crystal & space group & case & theory & remark & result \\
\hline
α-quartz SiO2(0001) with 9.7 geminal silanols per nm² & - & etch step (*O)2SiCl2 + HCl(g) + H2O(g) → (*O)SiCl3 + *OH + H2O(g) (HCl breaking the Si-O back bond, with H2O as the proton's relay), 1.44 nm² cell & r²SCAN+rVV10 & - & slab valence band maximum (VBM) including surface states, relative to vacuum, before reaction -8.15 eV; vacuum-aligned LUMO level of the starting slab -1.89 eV; highest occupied eigenvalue of the reacted slab, referenced to the vacuum level, with no gas-phase products present -8.04 eV; lowest unoccupied orbital energy ε$_{LUMO}$ of the slab relative to E$_{vac}$ (post-step, any volatile product removed) -1.72 eV \\
alpha-alumina & R-3c, no. 167 & $\mathrm{Y_{Al}}$–$\mathrm{V_{O}}$ center, net spin 1 μB at charge +3 and 0 μB at charge +2 & HISS & such values missed their lab check & lattice relaxation energy in charge state +3, starting from the relaxed structure of charge state +2 1.59 eV; mean number of phonons emitted (Huang–Rhys factor) on relaxing in charge state +3 from the charge +2 geometry 25; energy of the effective phonon mode at charge +3, 1D configuration coordinate for the +3/+2 transition 57 meV; lattice relaxation energy in charge state +2, starting from the relaxed structure of charge state +3 1.75 eV; mean number of phonons emitted (Huang–Rhys factor) on relaxing in charge state +2 from the charge +3 geometry 25; energy of the effective phonon mode at charge +2, 1D configuration coordinate for the +3/+2 transition 63 meV \\
m-hafnium oxide & - & $\mathrm{In_{Hf}}$–$\mathrm{S_{O}}$ center, in its lowest form at each charge & r²SCAN & not checked against measurements & lowest eigenvalue of the elastic dipole tensor in charge state +3, with the Fermi level at the VBM (positive for lattice expansion) 9.4 eV; intermediate principal double-force moment of the defect (elastic dipole, positive = expansive), charge +3, Fermi level at the top of the valence band 19.5 eV; elastic dipole tensor, max. principal value (q = +3, E$_{F}$ at VBM, > 0 for expansion) 29.8 eV \\
orthorhombic PdLuGe & Imm2, no. 44 & r2SCAN structure, axes a < c < b & PBEsol & - & Sharvin conductance per unit area through the (001) plane 0.209 ×10¹⁵ S/m²; Sharvin conductance per unit area through the (100) plane 0.404 ×10¹⁵ S/m²; Sharvin conductance per unit area through the (010) plane 0.204 ×10¹⁵ S/m²; Sharvin conductance per unit area through the (110) plane 0.399 ×10¹⁵ S/m²; Sharvin conductance per unit area through the (101) plane 0.368 ×10¹⁵ S/m²; Sharvin conductance per unit area through the (011) plane 0.209 ×10¹⁵ S/m² \\
amorphous GeS2 & - & one CO2 molecule, at one cell's bottleneck, centred 2.67 Å from the nearest atom of the undisturbed glass, closest contact C to S 2.88 Å & r²SCAN+rVV10 & a learned potential made the glass & hop distance over the barrier 3.7 Å; largest net atomic displacement in the glass network on barrier crossing 0.6 Å; saddle-point energy of that single hop relative to its higher-energy endpoint (lower-precision settings) 0.26 eV; diffusion barrier of that individual hop from its more stable site, with coarser settings 0.49 eV \\
OH-terminated amorphous InGaZnO$_{4}$ (6.9 OH nm⁻²) & - & band of the symmetric C-H stretch of CH3 bonded to N (2 modes per cell) at the reacting site before the step O-H* + O-SiMe2(NMe2)* → (O)2SiMe2* + HNMe2 (earlier: SiMe2(NMe2)2 binds at O-H and loses NMe2 as HNMe2), 1.2 nm² cell & r²SCAN+rVV10 & such values missed their lab check in r2SCAN+rVV10; one small patch, and a learned potential made the glass & ν̃_harm of the band's lowest-wavenumber component 2962 1/cm; maximum harmonic wavenumber among the band's modes 2970 1/cm \\
layered hexagonal phase of BeO with a zinc cation fraction of 25%, constrained to stay flat & - & stress-free, one quasi-random Be36Zn12O48 cell & LDA & not checked against measurements & energy relative to the wurtzite-type (B4) structure 290.3 meV per formula unit \\
SiH3OCH(CH3)2 adsorbed on Si/Ti-terminated Ti5Si3(0001) & - & - & detailed balance with unit sticking on optB88-vdW//rev-vdW-DF2 & the same calculation in rev-vdW-DF2 missed its lab check on binding energies; the program warned about an electronic state & log10 k$_{des}$ (s⁻¹) at 200 °C -11.9; log10 k$_{des}$ (s⁻¹) at 300 °C -6.5; log10 k$_{des}$ (s⁻¹) at 400 °C -2.8 \\
4H-SiC & P63mc & Cl on C's site next to interstitial C, on the hexagonal site of C, net spin 1 μB at charge 0 and 0 μB at charge -1 & HISS & it has rearranged away from the named sites; this method missed its lab check & charge-state transition level (0/1−) referenced to the VBM 3.35 eV; charge-state transition level (0/1−) under the CBM 0.33 eV \\
bilayer of GaSe-type Ga2SeTe (Te-Ga-Ga-Se from the bottom) on ZrSe2 in AbC AccA stacking & - & sites lettered from the bottom, anions in capitals, strained to a common lattice & LDA & not checked against measurements; rough, as the gap is nearly or fully closed; a negative gap means that bands overlap & computed VBM–CBM gap -0.1 eV \\
formation of HCOO* and H* from HCOOH* on the Ir(111) slab with Cp preadsorbed at a surface density of 1.9 nm⁻² & - & 1.61 nm² cell & r²SCAN+rVV10//rev-vdW-DF2 & not checked against measurements; the layer has a lower arrangement that the search missed & ΔE$_{r}$ (each adsorbed species calculated separately) -0.92 eV \\
Ru-on-Ru(10-11) thermal ALD with the Ru(dmpd)2 half-cycle followed by the HCOOH half-cycle & - & doses: 10 Pa for 2 s then 100 Pa for 10 s, with 5 s purges, dmpd: 2,4-dimethylpentadienyl & a mean-field microkinetic model on rev-vdW-DF2 (worse than guessing on published processes) & this model missed its lab check; the model has no sink for the precursor's carbon, so any that stays limits growth; self-limited growth, with solid C favoured & net number of Ru atoms deposited per unit area per cycle at 300 °C 0.61 atoms/nm² \\
the gas-phase protolysis Al(C2H5)2(CH3O) + CH3OH → Al(C2H5)(CH3O)2 + C2H6 & - & - & PW6B95-D3(BJ)//ωB97X-D3(BJ) & - & ΔH$_{rxn}$ at 298 K -149.2 kJ/mol \\
amorphous In-Ga-Zn oxide (In:Ga:Zn = 3:1:1) & - & Ga atom (with a share of the trapped electrons; neighbours O at 1.84, 1.87 and 1.87 Å; nearest metal In at 2.60 Å; 3.5 Å from the defect) at an O vacancy holding one H (charge -1; as H on metal; the missing O was bonded to 4 In; nearest metals In at 2.2 Å, In at 2.3 Å, In at 2.5 Å, In at 2.6 Å and Ga at 3.5 Å) & LAK on r²SCAN geometries & such values missed their lab check; a learned potential made the glass; it may ionize in a larger cell; metals trap two of the electrons, and in HSE06 such forms are almost never as stable as charge +1; the sign means little, as η is near 1 & gallium-71 quadrupolar coupling C_Q 17.8 MHz; electric field gradient asymmetry parameter 0.86 \\
GaN(0001), with OH on three in four of the top Ga atoms and H$_{2}$O on the rest & - & reaction O-H* + Si2Cl6 → O-Si(SiCl3)Cl2* + HCl (first ligand exchange; SiCl3 = trichlorosilyl), 1.05 nm² cell & transition-state theory on ωB97M-V//r²SCAN+rVV10 & r2SCAN+rVV10 missed its lab check on barriers; a more strongly bound state lies off this path; other bonds change too; the polar slab has an unscreened field & log10 k (s⁻¹) for barrier crossing from the adsorbed state, 100 °C 7.0; log10 k (s⁻¹) for barrier crossing from the adsorbed state, 200 °C 8.6; log10 k (s⁻¹) for barrier crossing from the adsorbed state, 300 °C 9.6; log10 k (s⁻¹) for barrier crossing from the adsorbed state, 400 °C 10.4 \\
a-Ga$_{2}$O$_{3}$ & - & Ga atom (bonded to 4 O; 3.45 Å from the defect) at interstitial H (charge -1; as a hydroxyl; nearest metals Ga at 2.4 Å, Ga at 2.4 Å, Ga at 2.6 Å, Ga at 2.6 Å and Ga at 2.6 Å) & LAK on r²SCAN geometries & such values missed their lab check; a learned potential made the glass; metals trap two of the electrons; includes a lasting rearrangement of the glass & gallium-71 quadrupolar coupling C_Q 8.7 MHz \\
W(110) + 0.5 ML O (2×1, 3-fold hollow) + 10.6 Cl(ads) per nm² & - & 1.13 nm² cell & r²SCAN+rVV10 & a rebuilt layer, which a real surface needn't reach & Bader charge before modification (mean), lifted surface W bonded to 5 added Cl 0.38 e; mean Bader charge after the modification, lifted surface W bonded to 5 Cl of the added atoms 2.63 e; average length of the intact W–O back bonds before surface modification (lifted surface W bonded to 5 added Cl) 2.038 Å; average post-modification W–O bond distance over the unbroken backbonds of lifted surface W coordinated to 5 added Cl 1.839 Å \\
gallium zinc oxide (amorphous, 1 Ga per 1 Zn) & - & O atom (neighbours Ga at 1.81 Å (which has 4 O), Ga at 1.85 Å (4 O), Zn at 1.98 Å (5 O)), defect-free, quenched sample 1, 1 eV broadening, energy scale calibrated to ZnO's measured peak & r²SCAN with half a core hole & not checked against measurements; a learned potential made the glass & O K-edge absorption cross section at the 1st of 3 peaks 1.26 Mb; peak absorption cross section at the oxygen K edge (2nd peak out of 3) 0.92 Mb; O K-edge NEXAFS cross section at the 3rd of 3 maxima 0.43 Mb \\
aqueous-phase B–O bond scission by H2O, assisted by NH$_{3}$, in the BF$_{2}$–OSi(OH)$_{3}$ cluster model of borosilicate glass & - & 3 further explicit waters, etchant at 1 mol/L, associative path & LC-ωPBE-D3(BJ)/SMD//B3LYP-D4 & this method missed its lab check & ΔG of the reactant complex vs. separated reactants (25 °C) 6.8 kJ/mol; Gibbs free energy of the first intermediate (adduct) relative to the separated reactants at 25 °C -81.6 kJ/mol; free energy of the hydrogen-transfer transition state TS2 with respect to the isolated reactants at 25 °C -18.4 kJ/mol; relative Gibbs energy of the adduct INT2 (25 °C, separated reactants as zero) -17.4 kJ/mol; Gibbs free energy of the product complex relative to the separated reactants at 25 °C -73.9 kJ/mol \\
P42/nmc tetragonal Hf$_{0.5}$Zr$_{0.5}$O$_{2}$, Gd on 12.5% of cation sites, compensating O vacancies on 3.12% of O sites & - & clamped to the polar phase's (001) plane at 0% biaxial strain, in its own lowest orientation, one quasi-random Hf14Zr14Gd4O62 cell & LDA & the same calculation in r2SCAN+rVV10 missed its lab check; the tetragonal cell is distorted, and is tetragonal only on average & energy relative to the polar orthorhombic Pca2_1 film -21.3 meV per formula unit \\
zircon-type hafnium silicate & - & substitutional vanadium on the Hf site, in its lowest form at each charge & HSE06 & not checked against measurements & charge-state transition level (1−/2−) referenced to the VBM 5.16 eV; pressure coefficient of ε(-1/-2) − E$_{V}$ 48 meV/GPa; ∂(E$_{CBM}$ − ε(-1/-2))/∂P -23 meV/GPa \\
Cl/Ge(001)-(2×1) & - & neutral S atom on Ge's site, 1.28 nm² cell & rev-vdW-DF2//r²SCAN+rVV10 & r2SCAN+rVV10 missed its lab check; includes a rearrangement of the surface & segregation energy from layer 9 to layer 3 (between dimer rows), negative if favorable -0.23 eV; energy change on moving the atom from the ninth to the third layer, beneath a dimer row -0.76 eV \\
In_P near the Al$_{2}$O$_{3}$/InP(001) interface with In termination of the InP & - & 7.8 Å into the InP from interface 2, the lower cation-terminated (001) face of InP against Al2O3, at a site bonded to 4 In & HSE06 & one site in one model & net spin moment, q = 0 2 Bohr magnetons; In–In bond length, the shortest bond of the In atom, in charge state 0 2.690 Å; IAO atomic charge of In for the defect in charge state 0 -0.17 e; peak single-atom spin from Hirshfeld population analysis, on In, in the 0 charge state 0.53 Bohr magnetons \\
rutile SnO2 & P42/mnm & Ta on Sn's site next to Zn on Sn's site, charge +1, spin 1, about C1 symmetry, nucleus: Ta with 6 O at 1.86 to 2.09 Å, part of the defect, 4.9 Å from the atom with the most spin & HSE06 & transition-metal guests' couplings missed their lab check; the PAW potential made test molecules' isotropic parts too large; the isotropic part lacks core polarization; in a test radical the isotropic part was over 25% off the all-electron value & tantalum-181 hyperfine A-tensor principal value closest to zero -0.28 MHz; A(¹⁸¹Ta) principal component (intermediate in magnitude) -0.37 MHz; ¹⁸¹Ta hyperfine tensor principal value of largest magnitude -0.54 MHz \\